Computed values

Q: What does LDA give for VTa2Nb2 intermetallic (C2/m, #12)?
A: The volume per atom is 16.3 Å^3/atom.

Q: What does PBEsol+DMFT give for Ti3SO5 (P31m, #157)?
A: The max. long-lived d moment (PM state) is 0.016 Bohr magnetons and the largest equal-time local magnetic moment of any d shell is 1.216 Bohr magnetons.

Q: What does PBEsol give for MnRh2Al3 intermetallic (P4/mmm, #123) (+3% biaxial (110) strain at constant perpendicular cell length)?
A: The total magnetic moment per atom is 0.32 μB per atom.

Task: estimate the HSE06 result for Rb2InBiIBr5 (P1, #1).
Answer: theoretical band gap 1.54 eV

Q: What does HSE06 give for Ag2HgSnSe3S (Cm, #8)?
A: The hole eff. mass (directional harmonic avg.) is 0.198 m_0 and the E_mix (ref. Ag2HgSnS4 and Ag2HgSnSe4, both I-42m) is 1.239 meV/atom.

Task: estimate the r²SCAN result for Nb2Mn3Sn intermetallic (R-3m, #166) (at the lattice parameters of Nb2Mn3Ge) (remark: without LO-TO splitting).
Answer: highest-frequency Γ mode without LO–TO splitting 445 cm-1

Task: estimate the PET-OMAD-S (machine-learned potential) result for CsBC (P-6m2, #187).
Answer: formation energy 0.62 eV atom⁻¹

Q: What does r²SCAN give for Hf3ScTi4P4 (hafnium scandium titanium phosphide) (I4mm, #107)?
A: The softest optical mode frequency at q = 0 (negative if unstable) is 114.9 cm-1.

Task: estimate the PBEsol result for MnCo4 (I4/m) (remark: doubtful).
Answer: volume per atom 10.3 Å^3/atom

Task: estimate the r²SCAN result for MgPt2Ga intermetallic (I4/mmm, #139).
Answer: (ρλ)_ab 20.37 10⁻¹⁶ Ω m² and (ρλ)_c 6.851 10⁻¹⁶ Ω m²

Experimentally, Al0.25Ga0.75N (alloy) has an optical gap of 4.2 eV (film, nanostructure, 10 K, approximate absorption edge, waveguide layer in GaN quantum dot heterostructure, photoluminescence excitation).
Task: estimate the LDA result for Ga3AlN4 (R3m) (-0.8% uniaxial strain along [11-20]).
Answer: theoretical band gap 2.18 eV

Task: estimate the HSE06 result for BaCoS2O8 (C2/m, #12).
Answer: volume per atom 14.2 Å^3/atom